Computed values

Task: estimate the HSE06 result for ZrRu2Ge [P4/mmm, no. 123].
Answer: computed bandgap 0.00 eV

Task: estimate the HSE06 result for BaSbAs [P21/m, no. 11].
Answer: computed bandgap 0.00 eV